Calculated properties

When the gallium arsenide (100)/Ba4Sb2O(001) interface is calculated with r²SCAN+rVV10 with HSE06 band edges, the valence offset (film less substrate) is -0.197 eV and the conduction offset (film less substrate) is 0.153 eV. When the CaCd2Sb2(0001)/indium antimonide (111)A interface is calculated with r²SCAN+rVV10 with HSE06 band edges, the valence offset (film less substrate) is -0.198 eV and the conduction offset (film less substrate) is 0.293 eV. We ran r²SCAN+rVV10 with HSE06 band edges on the cubic lanthanum oxide (110)/gadolinium scandate (001) interface (remark: 4f levels left out) and found that its valence offset (film less substrate) is -0.0175 eV and its conduction offset (film less substrate) is -1.39 eV. We ran r²SCAN+rVV10 with HSE06 band edges on the sodium tetrafluoroaluminate (010)/aluminum phosphide (100) interface and found that its valence offset (film less substrate) is -6.46 eV and its conduction offset (film less substrate) is 0.570 eV. When I4/mmm Ba4Sb2O(001) on Pbca HfO2(010) is calculated with r²SCAN+rVV10 with HSE06 band edges, the valence offset (film less substrate) is 4.56 eV and the conduction offset (film less substrate) is -0.491 eV. We ran r²SCAN+rVV10 with HSE06 band edges on the cubic zinc sulfide (110)/copper gallium diselenide (110) interface and found that its valence offset (film less substrate) is -1.26 eV and its conduction offset (film less substrate) is 0.784 eV. When the monoclinic gallium oxide (100)/Sr3Sn2O7(100) interface is calculated with r²SCAN+rVV10 with HSE06 band edges, the valence offset (film less substrate) is -0.847 eV and the conduction offset (film less substrate) is -0.809 eV. We ran r²SCAN+rVV10 with HSE06 band edges on the BaMg2As2(10-11)/Ag3AsSe3(11-20) interface, fit 2 and found that its valence offset (film less substrate) is 0.0166 eV and its conduction offset (film less substrate) is 0.244 eV. We ran r²SCAN+rVV10 with HSE06 band edges on the BaCu2Se2(101)/lanthanum oxytelluride (101) interface and found that its valence offset (film less substrate) is 0.106 eV and its conduction offset (film less substrate) is -0.822 eV. When Fm-3m SrO(100) on R-3c NaNO3(10-14) is calculated with r²SCAN+rVV10 with HSE06 band edges, the valence offset (film less substrate) is 3.17 eV and the conduction offset (film less substrate) is 2.82 eV. When the RbTbSe2(10-14)/manganese telluride (10-12) interface is calculated with r²SCAN+rVV10 with HSE06 band edges (remark: 4f levels left out), the valence offset (film less substrate) is -1.41 eV and the conduction offset (film less substrate) is 0.0632 eV. When the lithium cobalt oxide (10-14)/silicon(111) interface, fit 4 is calculated with r²SCAN+rVV10 with HSE06 band edges, the valence offset (film less substrate) is -2.05 eV and the conduction offset (film less substrate) is 1.09 eV. We ran r²SCAN+rVV10 with HSE06 band edges on the magnesium oxide (100)/SrBi2O4(100) interface and found that its valence offset (film less substrate) is -0.536 eV and its conduction offset (film less substrate) is 2.62 eV. When P4mm PbTiO3(100) on P63/mmc WSe2(0001) is calculated with r²SCAN+rVV10 with HSE06 band edges, the valence offset (film less substrate) is -0.858 eV and the conduction offset (film less substrate) is 0.584 eV. We ran r²SCAN+rVV10 with HSE06 band edges on the silica(100) [P41212]/barium stannate (110) interface and found that its valence offset (film less substrate) is -1.29 eV and its conduction offset (film less substrate) is 3.68 eV. We ran r²SCAN+rVV10 with HSE06 band edges on the copper antimony disulfide (001)/Sr3Ti2O7(001) interface and found that its valence offset (film less substrate) is 0.427 eV and its conduction offset (film less substrate) is -1.39 eV. When the magnesium selenide (100)/MgAs4(103) interface, fit 3 is calculated with r²SCAN+rVV10 with HSE06 band edges, the valence offset (film less substrate) is -0.917 eV and the conduction offset (film less substrate) is 0.217 eV. When the tin monosulfide (100)/cadmium telluride (110) interface is calculated with r²SCAN+rVV10 with HSE06 band edges, the valence offset (film less substrate) is 0.534 eV and the conduction offset (film less substrate) is 0.471 eV. We ran r²SCAN+rVV10 with HSE06 band edges on the RbLuS2(0001)/Cu2SiSe3(010) interface and found that its valence offset (film less substrate) is 0.554 eV and its conduction offset (film less substrate) is 2.37 eV. When the bismuth oxyfluoride (001)/copper indium sulfide (110) interface is calculated with r²SCAN+rVV10 with HSE06 band edges, the valence offset (film less substrate) is -2.72 eV and the conduction offset (film less substrate) is 0.293 eV. Experimentally, the interface of Si0.75Ge0.25 with ZrO2 has a valence band offset of 3.13 eV (in size, XPS) and a conduction band offset of 1.76 eV (in size, XPS). When the tetragonal zirconia(001)/Si3Ge(110) [diamond structure (100)] interface is calculated with r²SCAN+rVV10 with HSE06 band edges, the valence offset (film less substrate) is -4.52 eV and the conduction offset (film less substrate) is 0.349 eV. When the rhombohedral indium monoselenide (0001)/In4Sn3O12(001) interface is calculated with r²SCAN+rVV10 with HSE06 band edges, the valence offset (film less substrate) is 2.09 eV and the conduction offset (film less substrate) is 0.433 eV. When the copper(I) chloride (110)/scandium aluminate (001) interface is calculated with r²SCAN+rVV10 with HSE06 band edges, the valence offset (film less substrate) is 2.86 eV and the conduction offset (film less substrate) is -1.32 eV. We ran r²SCAN+rVV10 with HSE06 band edges on the Ge4As2Te7(0001)/germanium(111) interface and found that its valence offset (film less substrate) is 0.0149 eV.